Within r2SCAN meta-GGA, MgSc2Zn [Fm-3m, No. 225] is found to have an average DOS within approximately ±0.2 eV of the Fermi level of 0.911 states/eV per atom, an average electron speed at the Fermi level of 2.765 10⁵ m/s, a Drude ħω_p (rms average over x, y and z) of 2.999 eV and a direction-averaged ρλ of 16.74 10⁻¹⁶ Ω m². Within HSE06 hybrid DFT, ScIrSi3 [I4mm] (on the lattice of YIrSi3) is found to have a lowest ω_opt(Γ) (< 0 if imaginary) of 58.41 cm-1. Ba2Ga4InMgZn2 [C222, No. 21] (-1.5% biaxial strain in the (001) plane) was studied in HSE06 hybrid DFT, where its computed energy band gap equals 0.00 eV. Pt5SbZr [P4/mmm, No. 123] was studied in r2SCAN meta-GGA, where its lattice parameter a equals 4.024 Å, its lattice constant c equals 7.662 Å, its mass per unit volume equals 15.91 g/cm^3 and its average nearest-neighbor distance equals 2.755 Å. AlBN2 [P-4m2, No. 115] (at 2.5 GPa) was studied in HSE06 hybrid DFT, where its computed energy band gap equals 4.46 eV. CoN [F-43m] was studied in HISS (remark: without LO-TO splitting), where its top zone-centre optical mode equals 702 cm-1. Ag4Au4Ge [I4/mmm, No. 139] was studied in MACE-MPA-0 (machine-learned potential), where its bulk modulus K equals 94 GPa. Cd5SSe4 [R3m, No. 160] was studied in SevenNet-l3i5+D3(BJ) (machine-learned potential), where its lowest ω_opt(Γ) (< 0 if imaginary) equals 22.37 cm-1.